Simulation summary

Within r2SCAN, Ti$_{4}$SiC$_{2}$S in P$\bar{6}$m2 is found to have a basal-plane ρ$_{e}$-ph at 300 K of 28.75 μΩ·cm, a ρ$_{ph}$(300 K) along c of 29.66 μΩ·cm, a dimensionless electron–phonon coupling λ$_{el}$-ph of 0.349 and an electronic mean free path ℓ at 300 K of 7.008 nm.
Within PBEsol, ZrTaGaC in P$\bar{3}$m1 is found to have an atomic volume of 15.2 Å3/atom.
Within PET-MAD-S 1.6 (machine-learned potential), Cd5S2Se2Te in Imm2 is found to have a heat of formation of -0.74 eV per atom.
LaFBr$_{2}$ in P6$_{3}$/mmc (-1.5% axial strain in the [11$\bar{2}$0] direction) was studied in PET-MAD-S 1.6+D3(BJ) (machine-learned potential), where its atomic volume equals 26.5 Å3/atom.
HfZr$_{3}$O in Pm$\bar{3}$m was studied in MACE-MPA-0 (machine-learned potential), where its bulk modulus equals 125 GPa.
Al$_{3}$AsSb$_{2}$ in P3m1 (under an applied pressure of 2 GPa) was studied in HSE06, where its calculated bandgap equals 1.20 eV.
Within DD-r2SCANH, ScInN$_{2}$ in P2/m is found to have a calculated minimum direct band gap of 2.756 eV.
aluminum indium tungsten oxide (AlInWO₆) in P312 was studied in LAK, where its heat of formation equals -2.44 eV per atom.
Ti3Ru4Ir in R-3m was studied in HSE06 (remark: doubtful: it includes the strain energy of another functional's geometry), where its heat of formation equals -0.62 eV per atom.
Within PBEsol, CsZnAs in P4/nmm is found to have an elastic stiffness c44 of 10.94 GPa, a Hill-averaged Poisson ratio of 0.178, a polycrystalline longitudinal sound velocity of 2.607 km s⁻¹, a S-wave velocity of the polycrystalline material of 1.631 km s⁻¹ and an elastic Debye temperature θ$_{D}$ of 176.9 K.
ScGa$_{2}$AlO$_{6}$ in R$\bar{3}$ was studied in G0W0+BSE, where its 589 nm refractive index with excitonic contributions included equals 1.945.
Within r2SCAN, Sr$_{3}$CaCl$_{4}$Br$_{4}$ in Cm is found to have a calculated bandgap of 5.63 eV.
Within PBEsol, Ni$_{4}$Au in R$\bar{3}$m (under an applied pressure of 2 GPa) is found to have a lowest zone-center optical phonon frequency (negative if imaginary) of 59.51 cm⁻¹.
Within PBEsol, PbGe$_{3}$Si$_{2}$N$_{8}$ in R3m is found to have an isotropic shear modulus μ (Hill approximation) of 132.4 GPa, a Hill Young's modulus E$_{H}$ of 332.4 GPa, an elastic stiffness c11 of 444.6 GPa, an elastic stiffness c12 of 142.4 GPa and an elastic stiffness c13 of 99.52 GPa.
NaYAs$_{2}$O$_{7}$ in C2 was studied in PBEsol, where its atomic volume equals 14.4 Å3/atom.
Ta$_{2}$CoNi$_{3}$ in R$\bar{3}$m was studied in HSE06 (remark: doubtful: the cell and its end members may not have kept one structure), where its energy of mixing ΔE$_{mix}$ (reference states: TaCo$_{2}$ and TaNi$_{2}$, both in space group Fd$\bar{3}$m) equals 64.67 meV atom⁻¹.